Calculated properties

When one impact of a neutral 25 eV Ar atom on F/Si(100) at a coverage of 16.9 atoms/nm² (starting from the clean p(2×2) buckled-dimer surface) (normal incidence (θ = 0°), target point 0.1 Å from the highest Si atom, passing 1.43 Å from F 0.7 Å above the top and 1.53 Å from F 0.7 Å above the top, slab held at 0 K, depth below the uppermost host atom (negative values above it)) is calculated with r²SCAN molecular dynamics (remark: the total energy wasn't well conserved; one trajectory, not a mean), the kinetic energy of the projectile (at 81.4 fs) is 0.89 eV and the kinetic energy of the projectile (at 111.3 fs) is 0.91 eV.

We ran r²SCAN molecular dynamics on one impact of a neutral 25 eV Ar atom on α-cristobalite SiO2(101) with 4.9 single silanols per nm² (incident along the normal, on a line that passes 0.60 Å from H 0.1 Å above the top and 1.31 Å from O 0.3 Å below the top, slab at 0 K, depths below the host's highest atom, negative above it) (remark: the total energy wasn't well conserved; one trajectory, not a mean) and found that its kinetic energy of the projectile (at 33.9 fs) is 12.51 eV, its kinetic energy of the projectile (at 42.4 fs) is 9.48 eV, its kinetic energy of the projectile (at 63.4 fs) is 5.91 eV, its kinetic energy of the projectile (at 94.3 fs) is 2.37 eV, its kinetic energy of the projectile (at 137.4 fs) is 0.50 eV and its kinetic energy of the projectile (at 218 fs) is 0.06 eV.

We ran r²SCAN molecular dynamics on one impact of a neutral 35 eV Ar atom on reconstructed bare β-Si3N4(0001) (0° off-normal, 0 K slab, initial line of flight 1.78 Å from N (z = 0.8 Å) and 0.46 Å from Si (z = 1.9 Å), depth z positive into the slab from the outermost host atom) (remark: one trajectory, not a mean) and found that its kinetic energy of the projectile (at 34.5 fs) is 3.07 eV, its kinetic energy of the projectile (at 51.3 fs) is 3.15 eV, its kinetic energy of the projectile (at 68.5 fs) is 2.47 eV, its kinetic energy of the projectile (at 84.7 fs) is 3.35 eV, its kinetic energy of the projectile (at 115 fs) is 3.94 eV and its kinetic energy of the projectile (at 130.1 fs) is 3.93 eV.

We ran r²SCAN molecular dynamics on one impact of a neutral 50 eV Ar atom on pristine tungsten (110) surface (normal incidence, aimed 0.1 Å from the center of the widest gap in the top layer, impact parameters 1.57 and 1.73 Å to two top-layer W atoms, slab temperature 0 K, depth measured from the topmost host atom (negative above it)) (remark: one trajectory, not a mean) and found that its kinetic energy of the projectile (at 0.8 fs) is 50.02 eV, its kinetic energy of the projectile (at 5 fs) is 49.93 eV, its kinetic energy of the projectile (at 9.2 fs) is 49.48 eV, its kinetic energy of the projectile (at 13.4 fs) is 48.07 eV, its kinetic energy of the projectile (at 17.8 fs) is 44.25 eV and its kinetic energy of the projectile (at 22.4 fs) is 32.88 eV.